SOGGA predicts that Nb$_2$FeNi$_9$ (P4/mmm) has a calculated VBM–CBM gap of 0.0 eV.
DFT-HSE06 predicts that VRhPtPd (P4mm) has a calculated VBM–CBM gap of 0.0 eV.
SCAN gives L12 FePt$_3$ (+1.6% axial strain in the [111] direction) (remark: not the ground state) a calculated VBM–CBM gap of 0.0 eV.
evGW0@r²SCAN predicts that Mg$_5$PbSSe$_5$ (R3) has a calculated VBM–CBM gap of 3.1 eV.